Simulation summary

According to HSE06, SrZrO3 [Cmcm] (+3.6% shear strain between [100] and [001]) has a mean distance to the nearest neighbour of 2.186 Å, a shortest distance from O to its first shell of neighbours of 2.086 Å and a longest distance from O to its first shell of neighbours of 2.100 Å. According to r²SCAN, Cr4CP3 [C2] (at 8 GPa) has a theoretical band gap of 0.0 eV. At the PET-OMat-S (machine-learned potential) level, VReFe4 [F-43m] shows a lowest optical phonon at the zone centre (negative if imaginary) of 79.92 cm⁻¹. According to r²SCAN, Cd2InVAs4 [I-4] (-0.75% biaxial strain in the (001) plane) has a lattice constant a of 5.985 Å, a lattice constant c of 11.71 Å, a density of 5.467 g/cm³, a mean distance to the nearest neighbour of 2.464 Å, a shortest distance from Cd to its first shell of neighbours of 2.654 Å and a longest distance from Cd to its first shell of neighbours of 2.675 Å. At the r²SCAN level, K2Au2ZrTe4 [C2] (remark: doubtful) shows a hole mass (harmonic mean over directions) of 0.970 m_e. According to LDA, SrCuMnGe2 [I-4m2] has a lowest optical phonon at the zone centre (negative if imaginary) of 93.38 cm⁻¹. At the PBEsol+DMFT level, PdGeS4 [P2/m] shows a largest lasting moment of a d shell in the paramagnet of 0.000 μB and a largest instantaneous moment of a d shell of 0.994 μB. According to MACE-MPA-0 (machine-learned potential), CaZrO3 [I4/mcm] (remark: without LO-TO splitting) has a highest zone-center phonon of 791 cm-1. According to PBEsol+SOC, CsUAuS3 [Cmcm] has a magnetic moment of 0.3 μB/atom. According to PBEsol, scheelite-type SrWO4 (-2.4% biaxial strain in the (110) plane) has an energy relative to the unstrained cell of 7.454 meV/atom and a mean in-plane stress, positive in tension of -2.688 GPa. According to LDA, FeCo3 [Pm-3m] (on the lattice of TiCo3) has a magnetic moment of 1.8 μB/atom. At the PET-OMat-S (machine-learned potential) level, Heusler TiRu2Si shows a volume of 13 Å³/atom.